r2SCAN gives Ba1 Cd1 Pd2 Sn1 [P4/nmm] a bulk modulus of 64 GPa.

AMSET (on r²SCAN's bands) predicts that O1 Sn1 [P2$_1$2$_1$2$_1$] (wavelength: 580, thickness: 500, diameter: 5, bias: 0, gap: HSE06, bands: semilocal) has a mobility of electrons in the photodiode of 145.1 cm²/(V s) and a mobility of holes in the photodiode of 100.9 cm²/(V s).

r²SCAN+DMFT at 600 K with a fixed double counting predicts that Co3 Mn1 Y2 [R-3m] (double counting: fixed, bands: r2scan, kelvin: 600, wavelength: 5000) has a paramagnet's gap in DMFT's optics of 0.0 eV, a reflectance at 5000 nm by DMFT of 83 %, an absorption coefficient at 5000 nm by DMFT of 27.1 per μm, a weight of the conductivity under 0.5 eV by DMFT, as a share of the bands' of 98 %, a solar absorptance of a flat surface by DMFT of 36 % and a daylight transmittance of a metal's 10 nm film by DMFT of 21 %.

r²SCAN+rVV10 gives CsBaP [P4/nmm] a net moment of 0.00 μB per atom.

r²SCAN+rVV10 predicts that Bi12 Br4 La1 Sr15 [Im-3m] has a bulk modulus of 32 GPa.

PBEsol gives Ag2 Li1 Sb1 [I4/mmm] an energy of formation of -0.22 eV per atom.

r2SCAN predicts that ordered BeSn$_{0.5}$Si$_{0.5}$P$_2$ [I-4] has a lattice thermal conductivity along a at 300 K by the Boltzmann equation in r2SCAN of 46.24 W/(m K), a lattice thermal conductivity along b at 300 K by the Boltzmann equation in r2SCAN of 46.24 W/(m K), a lattice thermal conductivity along c at 300 K by the Boltzmann equation in r2SCAN of 36.93 W/(m K), a free path beyond which half of the heat is carried at 300 K by the Boltzmann equation in r2SCAN of 511.3 nm, a mean lattice thermal conductivity with one isotope of each element at 300 K by the Boltzmann equation in r2SCAN of 47.48 W/(m K) and a share of the heat-carrying phonons' scattering that is by four-phonon collisions at 300 K by the Boltzmann equation in r2SCAN of 4.7 %.

r2SCAN predicts that H6 Ni1 Pd1 Sr2 [Fm-3m] has a density of 5.49 g/cm³, an energy above competing phases of -2 meV/atom, a cohesive energy of 3.17 eV/atom and a states at Fermi level of 0.16 per eV per atom.

r2SCAN gives As2 Co2 Cs1 [P-3m1] a largest atomic moment of 1.47 μB, a magnetisation of 0.00 T, a size of the spin polarisation at Fermi level of 0.00 % and a lead of parallel spins over the best other order of -46 meV per magnetic atom.

r²SCAN+rVV10 gives N2 O2 S4 [P-1] a shear modulus of 7 GPa and a Young's modulus of 18 GPa.

r²SCAN with the gap of HSE06, with independent particles gives Al3 Te5 [P2$_1$] (gap: HSE06, wavelength: 248, period: 100, width: 30, height: 150) a film's refractive index n at 248 nm of 2.91 and a film's extinction coefficient k at 248 nm of 2.04.

r2SCAN gives Bi1 Ir3 Sn2 [P-62m] a volume of 20.2 Å³ per atom.